Calculated properties

Calculations on tetragonal AgCuPd₆ (P4/mmm, no. 123) with r2SCAN yield an interband ε2 at 3 eV of 9.9 and an interband ε2 at 5 eV of 5.1.
With r2SCAN, we obtain for tetragonal GaMoZr₂ (P4/mmm, no. 123) a DOS(EF) of 0.52 per eV per atom.
Calculations on cubic PuLiRb₂Cl₆ (Fm3̄m, no. 225) with r2SCAN+rVV10 yield a shortest Li–Cl distance of 2.51 Å, a shortest Pu–Cl distance of 2.68 Å and a shortest Rb–Cl distance of 3.67 Å.
Calculations on trigonal GaLi₄Br₅ (P3m1, no. 156) with r2SCAN + SOC yield a r2SCAN Eg w/ SOC of 2.27 eV.
Calculations on triclinic PbK₂P₂O₇ (P1̄, no. 2) with r2SCAN yield a per-atom electron population of the occupied P(3p) states of 1.1, an occupied P 3p band centre relative to the VBM of -5.08 eV, a per-atom electron population of the occupied O(2p) states of 5.1 and an occupied O 2p band centre relative to the VBM of -2.74 eV.
Calculations on orthorhombic Ir₃Nb₁₂Ta (Pmmm, no. 47) with r2SCAN yield a reflectance at 450 nm of 63 %, a reflectance at 550 nm of 66 %, a reflectance at 633 nm of 65 % and a reflectance at 650 nm of 65 %.
Calculations on monoclinic CeTlP₂S₇ (P2₁/c, no. 14) with r2SCAN+rVV10 yield a magnetization of 0.043 T.
Calculations on CsPO2N2H4 (P43212) with r2SCAN yield an E_hull of 0.0 meV atom⁻¹, a cohesive energy (E_coh) of 4.02 eV per atom and a mass density of 3.12 g/cm³.
Calculations on NaAgPbF6 (P42nm) with r2SCAN yield a per-atom electron population of the occupied Ag(4d) states of 9.9, an occupied Ag 4d band centre relative to the VBM of -0.75 eV, a per-atom electron population of the occupied Pb(6s) states of 0.8, an occupied Pb 6s band centre relative to the VBM of -8.43 eV, a per-atom electron population of the occupied Pb(6p) states of 0.7 and an occupied Pb 6p band centre relative to the VBM of -5.28 eV.
Calculations on orthorhombic Pu₂CsF₇ (Cmmm, no. 65) with r2SCAN+U yield a Vzz(Cs) of -7.73 ×10²¹ V/m², a η of the EFG at Cs of 0.71, a magnitude of CQ(Cs) of 0.641 MHz and a highest pure quadrupole resonance frequency of cesium of 0.130 MHz.
Calculations on orthorhombic Ga₃Cu₂Ti₂ (Cmcm, no. 63) with r2SCAN yield a Ti 3d PDOS at EF (states/eV/Ti atom) of 0.90, a Cu 3d PDOS at EF (states/eV/Cu atom) of 0.092, a Ga 4s PDOS at EF (states/eV/Ga atom) of 0.023 and a Ga 4p PDOS at EF (states/eV/Ga atom) of 0.20.
Calculations on hexagonal GaZnCe (P6₃/mmc, no. 194) with r2SCAN yield a net spin moment of 0.00 Bohr magnetons per atom.
With r2SCAN+rVV10 shifted to the HSE06 gap, we obtain for monoclinic C₁₀H₉ClN₂O₄ (Pc, no. 7) a RI at 589 nm (33° from the c axis) of 1.55, an index of refraction at 22° to the a-axis for a wavelength of 589 nm of 1.89 and a real part of the refractive index for E ∥ b at 589 nm of 2.12.
With HSE06, we obtain for Ba2As6O11 (P-1) a calculated lowest direct bandgap of 4.58 eV and a calculated band gap with SOC of 4.47 eV.
Calculations on filled Re3B-type V₃PN with r2SCAN yield an ε1 at 633 nm of -8.1 and an ε″(633 nm) of 26.
With r2SCAN, we obtain for tetragonal Al₃Ir₄Ti (I4/mmm, no. 139) (remark: metallic, and in good metals electrons carry most of the heat) a Pugh's ratio B/G of 2.06, a speed of longitudinal sound waves of 5.52 km/s, a transverse wave speed cT of 3.00 km/s, a mean sound velocity vm of 3.34 km/s, a θ_Debye of 414 K and a minimum lattice thermal conductivity of 1.1 W/mK.
Calculations on LaRh2Zn4 (P42/mnm) with r2SCAN yield a ρλ product along the least favorable axis of 18.4 ×10⁻¹⁶ Ω m².
Calculations on CaPt6B4 (P-3m1) with r2SCAN yield an avg. Bader charge (Ca) of 1.57 e, an avg. Bader charge (Pt) of -0.46 e and an avg. Bader charge (B) of 0.29 e.
Calculations on orthorhombic Zn₃AuSc₂ (Fmmm, no. 69) with r2SCAN yield a Sc 3d PDOS at EF (states/eV/Sc atom) of 0.85, an Au 5d PDOS at EF (states/eV/Au atom) of 0.062 and a Zn 3d PDOS at EF (states/eV/Zn atom) of 0.010.
Calculations on the 119Sn Mössbauer spectrum of Zr5CoSn3 (P63/mcm) with r2SCAN yield a Sn Mössbauer isomer shift with respect to CaSnO₃ or SnO₂ of 1.71 mm/s, a Sn Mössbauer ΔEQ of 1.03 mm/s, a Vzz(Sn) of -11.4 ×10²¹ V/m² and a η of the EFG at Sn of 0.77.
Calculations on tetragonal MgTl₂GeSe₄ (I4̄2m, no. 121) with r2SCAN+rVV10 yield a conduction-band effective mass parallel to the ab plane of 0.42 m_0 and an electron effective mass along c of 0.37 m_0.
With r2SCAN, we obtain for orthorhombic IrNiCoTa (Pmmm, no. 47) a magnitude of the spin contribution to the tantalum magnetic moment in the presence of SOC of 0.17 μ_B, a magnitude of the spin contribution to the cobalt magnetic moment in the presence of SOC of 1.03 μ_B, a magnitude of the spin contribution to the nickel magnetic moment in the presence of SOC of 0.15 μ_B and a spin contribution to the total magnetic moment with SOC of 0.88 μB per formula unit.
Calculations on tetragonal Pd₄BaSi₄ (I4/m, no. 87) with r2SCAN yield an elastic constant C16 of 14.5 GPa.
With r2SCAN, we obtain for hexagonal GaTaNi₂ (P6₃/mmc, no. 194) a magnetization of 0.047 T and a spin polarization of the density of states at the Fermi level of 22 %.